Calculated properties

Within transition-state theory on HSE06-D3(BJ)//r2SCAN+rVV10, the reaction C3H9Si* + H2O → C3H10OSi + H* at a full inhibitor layer of (dimethylamino)trimethylsilane (bound by SiMe3(NMe2) + H* → SiC3H9* + C2H7N; 2.5 per nm²) on non-crystalline HfO$_{2}$ with 6.7 surface OH groups per square nanometer (1.19 nm² cell, gas at 10 Pa) (remark: r2SCAN+rVV10 missed its lab check on layers' densities and losses; a higher saddle may lie on the way; one patch of a glass that a learned potential made; with estimated vibrations) is found to have a log10 of the net rate per site in s⁻¹, ignoring competing reactions (150 °C) of -10.2, a log10 of the net rate per site in s⁻¹, ignoring competing reactions (250 °C) of -8.2, a log10 of the net rate per site in s⁻¹, ignoring competing reactions (350 °C) of -6.8 and a log10 of the net rate per site in s⁻¹, ignoring competing reactions (450 °C) of -5.8. the reaction Rh(acac)* + H* → Rh* + Hacac* on Rh(211) (Hacac: acetylacetone (enol), acac: acetylacetonate) was studied in harmonic transition-state theory on optB88-vdW//rev-vdW-DF2 (remark: the same calculation in rev-vdW-DF2 missed its lab check on barriers; the saddle is only one stage's, and another may be higher; DFT didn't follow the whole path), where its log10 of the forward rate constant in s⁻¹ (200 °C, per site at unit coverages) equals 2.5, its log10 of the forward rate constant in s⁻¹ (300 °C, per site at unit coverages) equals 4.4, its log10 of the forward rate constant in s⁻¹ (400 °C, per site at unit coverages) equals 5.7 and its log10 of the backward rate constant in s⁻¹ (300 °C, per site at unit coverages) equals 8.1. CH$_{3}$CH$_{2}$I* → CH$_{2}$CH$_{2}$I* + H* on EtCp-precovered Ru(0001) (1.9 EtCp/nm²) (1.59 nm² cell) was studied in harmonic transition-state theory on r2SCAN+rVV10//rev-vdW-DF2 (remark: the same calculation in rev-vdW-DF2 missed its lab check on clean surfaces' barriers; any barrier to entering the layer is left out; the saddle is mainly another motion than the bond's breaking; may be too fast, as any rise to the separated fragments isn't counted; a reactant or product has no intact minimum; further bonds break past the saddle), where its log10 of the reaction probability per collision from the gas (300 °C, if the layer doesn't block it) equals 0.0. An O atom (bonded to 1 In and 3 Zn; 3.38 Å from the defect) at an O vacancy (charge +2; the missing O was bonded to 2 Ga and 1 Zn; nearest metals Zn at 1.8 Å, Ga at 2.2 Å, Ga at 2.3 Å, Zn at 2.9 Å and Zn at 3.4 Å) in glassy InGaZnO$_{4}$ was studied in LAK on r2SCAN geometries (remark: such values missed their lab check; a learned potential made the glass), where its quadrupole coupling C_Q of ¹⁷O equals -2.34 MHz.